Computed values

a rearranged form of amorphous Si3N4 with NH2 and NH, after replacing 3.4 NH2 per nm² by F, 1.16 nm² cell / RPBE//r2SCAN+rVV10 (remark: a rebuilt layer, which a real surface needn't reach; one patch of a glass that a learned potential made; the starting surface has a lower form) / shift of the vacuum level from the unmodified surface, relative to the potential deep in the slab 1.03 eV